Computed values

We ran HSE06 ΔSCF on r²SCAN+rVV10 geometries on a C atom (in C9H16HfN2; bonded to 3 H and N; one of 3 alike) of the adsorbed product of the step O-Hf(C5H5)(NMe2)2* + H → O-Hf(C5H5)(NMe2)(NMeCH2)* + H2 (earlier: HfCp(NMe2)3 binds at O-H and loses NMe2 as HNMe2) on SiO2(101) (α-cristobalite, single SiOH: 4.9 nm⁻²) (at a coverage of 0.61/nm²) (remark: its lab check passed, but had no case like this; the product may have lower forms) and found that its C 1s core-electron binding energy (CEBE) from the adsorbate-free substrate's vacuum level on a scale anchored to one measured line is 291.14 eV.